Q: What does revPBE give for a Mn$_2$Fe$_3$(100) slab in C2/m (10.4 Å thick film) (remark: doubtful)?
A: The average DOS within approximately ±0.2 eV of the Fermi level is 1.607 states/eV per atom.

Q: What does PBE give for ScInN$_2$ in R$\bar{3}$m?
A: The direction-averaged hole mass m$_h$ (harmonic mean) is 0.422 m₀, the arithmetic mean of the Voigt and Reuss shear moduli is 100.2 GPa, the aggregate Young's modulus Y (VRH) is 253.5 GPa, the C$_{11}$ is 357.0 GPa and the C$_{12}$ is 103.7 GPa.

Q: What does PBE+D3 give for the point defect C$_{N}$ (site 4 of 4) in germanium nitride in P31c (sublattice concentration 1/16)?
A: The total spin moment per cell is 1 μ_B and the largest local magnetic moment (spin contribution) is 0.394 μ_B.

Task: estimate the SevenNet-l3i5 (machine-learned potential) result for an epsilon-Ag$_3$Sn(100) slab (9.8 Å thick film).
Answer: surface energy 0.52 J/m²

Q: What does HSE06@PBE give for a rock-salt potassium fluoride(001) slab (21.2 Å thick film)?
A: The conduction band minimum below the vacuum level is 0.65 eV.

Q: What does LDA give for the (100) surface of SnSi3 in P2/m (11.4 Å film, hydrogen-capped) (remark: doubtful: it includes the strain energy of another functional's geometry)?
A: The surface energy γ relative to the bulk crystal and gas-phase H$_2$ is 0.130 J/m².

Task: estimate the LDA result for the (100) surface of tetragonal ZrOS in P4/nmm (9.0 Å film) (remark: doubtful: it includes the strain energy of another functional's geometry).
Answer: surface energy 1.35 J/m²

Task: estimate the GFN1-xTB (tight binding) result for the point defect B$_{Si}$ (site 1 of 3) in Ge$_7$Si$_3$ in Cm (sublattice concentration 1/9).
Answer: computed E$_{LUMO}$ − E$_{HOMO}$ 0.000 eV

Task: estimate the PBE+D3(BJ) result for NbWSe$_3$S in Cm (remark: doubtful).
Answer: average DOS within approximately ±0.4 eV of the Fermi level 0.479 states/eV per atom

Task: estimate the PBE result for the neutral point defect v$_{Te}$ in magnesium telluride in Cmc2$_1$ (+1.5% biaxial strain in the (10$\bar{1}$0) plane, 32-atom supercell).
Answer: average outward displacement of the defect's nearest neighbors -0.339 angstrom and max. displacement of host atoms 0.498 angstrom

Q: What does PBEsol give for the (100) surface of La2Ni2In in P4/mbm (7.5 Å film)?
A: The work function Φ is 2.67 eV.

Q: What does PBE give for the (11-20) surface of Sn2SeTe in R-3m (8.6 Å film)?
A: The conduction band minimum below the vacuum level is 3.93 eV.

Task: estimate the PBE result for TiNbSi$_4$ in F222.
Answer: average DOS within approximately ±0.2 eV of the Fermi level 0.256 states/eV per atom

Task: estimate the MACE-MPA-0 (machine-learned potential) result for Al$_4$GaAs$_3$Sb$_2$ in R3m.
Answer: C$_{44}$ 24.43 GPa, maximum zone-centre vibrational frequency of the computational cell 338.3 cm⁻¹ and mixing enthalpy with respect to R3m Ga$_5$As$_3$Sb$_2$ and R3m Al$_5$As$_3$Sb$_2$ 9.497 meV atom⁻¹

Q: What does PET-MAD-S 1.6 (machine-learned potential) give for MgCdSe$_2$ in R3m?
A: The formation energy is -1.12 eV/atom.

Q: What does PBE give for the (001) surface of GeSiO4 in P21 (21.1 Å film) (remark: doubtful: it includes the strain energy of another functional's geometry)?
A: The surface energy is 1.49 J/m².

Task: estimate the PBE result for gold.
Answer: average DOS within approximately ±0.4 eV of the Fermi level 0.305 states/eV per atom, intraband plasma frequency ω$_p$ (isotropic average) 8.896 eV and orientation-averaged ρλ product 8.459 10⁻¹⁶ Ω m²
Experiment gives it a plasma energy of 9 eV (Drude, interband term separate).

Q: What does PBEsol give for an InGa$_4$P$_5$(010) slab in Cm (5.8 Å thick film)?
A: The conduction band minimum below the vacuum level is 4.99 eV.

Task: estimate the optB88-vdW result for the neutral point defect O$_{i}$ in BaCuB$_2$O$_5$ in C2 (cell size N$_{atoms}$ = 27).
Answer: total spin moment per cell 0.996 μ_B and largest local magnetic moment (spin contribution) 0.421 μ_B

Task: estimate the PBE result for a B1 lead sulfide(001) slab (15.0 Å thick film).
Answer: average nearest-neighbor distance ⟨d$_{NN}$⟩ 2.857 angstrom, z$_{max}$ − z$_{min}$ of the slab's atomic positions 11.80 angstrom and closest atom–atom distance 2.813 angstrom

Q: What does MACE-MPA-0 (machine-learned potential) give for Cs$_2$Y$_2$Hg$_2$Se$_5$S in Amm2?
A: The polycrystalline shear wave velocity is 1.622 km s⁻¹ and the Debye temperature derived from elastic moduli is 168.3 K.

Q: What does PBEsol give for the point defect N$_{C}$ in wurtzite silicon carbide (-0.75% biaxial strain in the (0001) plane, 1/18 doping)?
A: The computed max. energy gap near E$_F$ is 2.101 eV and the computed E$_{LUMO}$ − E$_{HOMO}$ is 0.000 eV.
When undoped SiC (2H, P63mc) is measured, the band gap is 3.33 eV (indirect).

Q: What does PBE give for a CoNi$_2$Al$_3$(010) slab in Cmmm (18.4 Å thick film)?
A: The average nearest-neighbor distance ⟨d$_{NN}$⟩ is 2.467 angstrom, the z$_{max}$ − z$_{min}$ of the slab's atomic positions is 16.47 angstrom and the closest atom–atom distance is 2.418 angstrom.

Task: estimate the PBE result for HfTa$_5$N$_6$ in C2/m.
Answer: average DOS within approximately ±0.4 eV of the Fermi level 0.331 states/eV per atom